Calculated properties

When YAuZn₁₁ (C2/m, monoclinic) is calculated with r²SCAN, the interband ε_2 at 0.5 eV is 95, the interband ε_2 at 0.75 eV is 55, the interband ε_2 at 1 eV is 42, the interband ε_2 at 1.25 eV is 32, the interband ε_2 at 1.5 eV is 30 and the interband ε_2 at 2 eV is 24.
When IrPtCu₂ (R-3m, rhombohedral) is calculated with r²SCAN, the interband ε_2 at 0.5 eV is 78, the interband ε_2 at 0.75 eV is 56, the interband ε_2 at 1 eV is 43, the interband ε_2 at 1.25 eV is 32, the interband ε_2 at 1.5 eV is 28 and the interband ε_2 at 2 eV is 19.
When SrRuGa6 (P4/mmm) is calculated with r²SCAN, the interband ε_2 at 0.5 eV is 74, the interband ε_2 at 0.75 eV is 56, the interband ε_2 at 1 eV is 41, the interband ε_2 at 1.25 eV is 27, the interband ε_2 at 1.5 eV is 24 and the interband ε_2 at 2 eV is 14.
When Ru₂PtGa₄ (I4/mmm, tetragonal) is calculated with r²SCAN, the interband ε_2 at 3 eV is 13 and the interband ε_2 at 5 eV is 7.8.
We ran r²SCAN on rock-salt HfC (Fm-3m) and found that its interband ε_2 at 3 eV is 9.9 and its interband ε_2 at 5 eV is 8.3.
When Au₅Bi₆ (C2/m, monoclinic) is calculated with r²SCAN+rVV10, the interband ε_2 at 0.5 eV is 153, the interband ε_2 at 0.75 eV is 103, the interband ε_2 at 1 eV is 63, the interband ε_2 at 1.25 eV is 45, the interband ε_2 at 1.5 eV is 39 and the interband ε_2 at 2 eV is 24.
We ran r²SCAN on Ca₃Pt₄Si₄ (Immm, orthorhombic) and found that its interband ε_2 at 0.5 eV is 81, its interband ε_2 at 0.75 eV is 45, its interband ε_2 at 1 eV is 29, its interband ε_2 at 1.25 eV is 22, its interband ε_2 at 1.5 eV is 20 and its interband ε_2 at 2 eV is 12.
We ran r²SCAN on Mg₄In₇Al (P-3m1, trigonal) and found that its interband ε_2 at 0.5 eV is 128, its interband ε_2 at 0.75 eV is 91, its interband ε_2 at 1 eV is 63, its interband ε_2 at 1.25 eV is 61, its interband ε_2 at 1.5 eV is 48 and its interband ε_2 at 2 eV is 24.
When Pd₂CuAl (I4/mmm, tetragonal) is calculated with r²SCAN, the interband ε_2 at 0.5 eV is 18, the interband ε_2 at 0.75 eV is 14, the interband ε_2 at 1 eV is 14, the interband ε_2 at 1.25 eV is 13, the interband ε_2 at 1.5 eV is 13 and the interband ε_2 at 2 eV is 14.
We ran r²SCAN on Ca₂Mg (I4/mmm, tetragonal) and found that its interband ε_2 at 3 eV is 4.1 and its interband ε_2 at 5 eV is 2.5.
We ran r²SCAN+rVV10 on Tl₄As (P4/nbm, tetragonal) and found that its interband ε_2 at 0.5 eV is 67, its interband ε_2 at 0.75 eV is 46, its interband ε_2 at 1 eV is 34, its interband ε_2 at 1.25 eV is 33, its interband ε_2 at 1.5 eV is 27 and its interband ε_2 at 2 eV is 25.
When Ba₂PtCuZn₆ (R-3m, rhombohedral) is calculated with r²SCAN, the interband ε_2 at 3 eV is 10 and the interband ε_2 at 5 eV is 4.3.
We ran r²SCAN on Sc₃Ir₇Si₄ (C2/m, monoclinic) and found that its interband ε_2 at 0.5 eV is 60, its interband ε_2 at 0.75 eV is 41, its interband ε_2 at 1 eV is 36, its interband ε_2 at 1.25 eV is 30, its interband ε_2 at 1.5 eV is 26 and its interband ε_2 at 2 eV is 20.
When Sr₂CaZn₄Ga₃ (P-4m2, tetragonal) is calculated with r²SCAN, the interband ε_2 at 0.5 eV is 65, the interband ε_2 at 0.75 eV is 38, the interband ε_2 at 1 eV is 23, the interband ε_2 at 1.25 eV is 17, the interband ε_2 at 1.5 eV is 19 and the interband ε_2 at 2 eV is 22.
We ran r²SCAN on Y3Ag3Al8 (Immm) and found that its interband ε_2 at 3 eV is 19 and its interband ε_2 at 5 eV is 5.9.
We ran r²SCAN+rVV10 on PdBiSb (P4/nmm) and found that its interband ε_2 at 3 eV is 8.8 and its interband ε_2 at 5 eV is 9.0.
When Ba₂N (P-3m1, trigonal) is calculated with r²SCAN+rVV10, the interband ε_2 at 3 eV is 7.1 and the interband ε_2 at 5 eV is 2.8.
When ZrCuGa (P6₃/mmc, hexagonal) is calculated with r²SCAN, the interband ε_2 at 3 eV is 12 and the interband ε_2 at 5 eV is 12.
We ran r²SCAN on CoPd₂Pt (P4mm, tetragonal) and found that its interband ε_2 at 3 eV is 11 and its interband ε_2 at 5 eV is 5.1.
We ran r²SCAN on Mn₅Sb (Cmmm, orthorhombic) and found that its interband ε_2 at 0.5 eV is 54, its interband ε_2 at 0.75 eV is 36, its interband ε_2 at 1 eV is 25, its interband ε_2 at 1.25 eV is 23, its interband ε_2 at 1.5 eV is 22 and its interband ε_2 at 2 eV is 17.
When HoCu4In (F-43m) is calculated with r²SCAN, the interband ε_2 at 0.5 eV is 0.04, the interband ε_2 at 0.75 eV is 4.0, the interband ε_2 at 1 eV is 31, the interband ε_2 at 1.25 eV is 51, the interband ε_2 at 1.5 eV is 95 and the interband ε_2 at 2 eV is 36.
When HfZrBi (I4mm, tetragonal) is calculated with r²SCAN, the interband ε_2 at 3 eV is 21 and the interband ε_2 at 5 eV is 12.
We ran r²SCAN on Ni₂PdPt₃ (P4/mmm, tetragonal) and found that its interband ε_2 at 3 eV is 12 and its interband ε_2 at 5 eV is 4.9.
We ran r²SCAN on La₂PdAg₂ (Amm2, orthorhombic) and found that its interband ε_2 at 3 eV is 11 and its interband ε_2 at 5 eV is 5.8.